Q: What does r2SCAN+U give for the (010) surface plane of CaV2O4 (space group P21/c) (top layer O, then O and Ca)?
A: The filled surface states above valence top is 0.64 eV, the empty surface states below conduction bottom is 0.20 eV and the tensile surface stress averaged over directions is 0.2 N/m.

Q: What does r²SCAN give for the (210) surface plane of γ-Li3PO4 (top layer Li, then O and Li)?
A: The filled surface states above valence top is 0.14 eV and the tensile surface stress averaged over directions is 0.1 N/m.

Q: What does r²SCAN give for the (10-10) surface plane of 6H-ZnS (top layer ZnS, then ZnS)?
A: The filled surface states above valence top is 2.24 eV, the empty surface states below conduction bottom is 0.10 eV and the tensile surface stress averaged over directions is -0.1 N/m.

Task: estimate the r²SCAN result for the (100) surface plane of YIrF7 (space group P21/c) (top layer F, then F).
Answer: filled surface states above valence top 0.39 eV and tensile surface stress averaged over directions 1.1 N/m

Task: estimate the r²SCAN result for the (10-14) surface plane of NASICON-type BaZr4(PO4)6 (top layer O, then Zr2O2).
Answer: filled surface states above valence top 0.96 eV, empty surface states below conduction bottom 0.66 eV and tensile surface stress averaged over directions 0.4 N/m

Q: What does r²SCAN give for the (10-2) surface of NaHSeO4 (space group P21/c) (ending in half a plane of O over H)?
A: The filled surface states above valence top is 0.12 eV and the tensile surface stress averaged over directions is 0.3 N/m.

Task: estimate the r²SCAN result for the (001) surface of Nb2P4O15 (space group P21) (ending in O over O, O, O and Nb).
Answer: filled surface states above valence top 1.06 eV, empty surface states below conduction bottom 0.23 eV and tensile surface stress averaged over directions 0.5 N/m

Task: estimate the r²SCAN result for the (110) surface plane of GeS2 (space group I-42d) (top layer half a layer of Ge, then S).
Answer: filled surface states above valence top 0.47 eV, empty surface states below conduction bottom 0.50 eV and tensile surface stress averaged over directions 0.8 N/m

Task: estimate the r2SCAN+U result for the (10-2) surface plane of K6Co2O7 (space group P21/c) (top layer O, then K).
Answer: filled surface states above valence top 0.14 eV and tensile surface stress averaged over directions 0.5 N/m

Q: What does r²SCAN give for the (101) surface plane of LaZnSbO (space group P4/nmm) (top layer Sb, then ZnO)?
A: The filled surface states above valence top is 0.25 eV and the tensile surface stress averaged over directions is 0.6 N/m.

Task: estimate the r²SCAN result for the (101) surface plane of SrCuSF (space group P4/nmm) (top layer S, then CuF).
Answer: filled surface states above valence top 0.17 eV, empty surface states below conduction bottom 0.22 eV and tensile surface stress averaged over directions 0.5 N/m

Q: What does r²SCAN give for the (10-14) surface plane of ScIn(BO3)2 (space group R-3) (top layer 2 O, then ScInB2O2)?
A: The filled surface states above valence top is 0.53 eV, the empty surface states below conduction bottom is 0.41 eV and the tensile surface stress averaged over directions is 1.6 N/m.